monoclinic MnScF₆ (space group C2/c, monoclinic) / r2SCAN+U / enthalpy of formation: -3.50 eV/atom